DFT results

thermal ALD of Ir on Ir(111) from IrCl3, then CH3CH2I, then H2, doses: 10 Pa for 2 s then 100 Pa for 10 s then 100 Pa for 10 s, with 5 s purges / a mean-field microkinetic model on rev-vdW-DF2 (worse than guessing on published processes) (remark: this model missed its lab check; unlimited, CVD-like growth from an endless supply of gas, with solid C favoured; growth may be false, as a reactant would probably just condense) / net Ir loading per cycle at T = 300 °C: 23 atoms/nm² / net Ir loading per cycle at T = 400 °C: 1600 atoms/nm²